{"compound": "monoclinic Li2SnPbBr6", "space_group": "No. 6", "method": "HSE06", "energy of mixing ΔE_mix (reference states: LiSnBr3 and LiPbBr3, both in space group P21/m) [meV per atom]": 0.469}